First-principles data

Crystal & Symmetry & Theory & Formation energy [eV atom⁻¹] \\
\hline
Al$_2$HfNi$_4$Sc & #187 & TM & -0.57 \\